- tetragonal SrZrPt₂ (space group P4/mmm): PET-OMat-S (machine-learned potential) enthalpy of formation -0.92 eV per atom
- tetragonal MgAgAs (space group P4/nmm): r2SCAN+rVV10 enthalpy of formation -0.35 eV per atom
- monoclinic Pb₄CdTe₃Se₂ (space group C2/m): HSE06 enthalpy of formation -0.49 eV per atom
- tetragonal TiPt₂ (space group I4/mmm): r2SCAN+D3(BJ)+SOC enthalpy of formation -0.88 eV per atom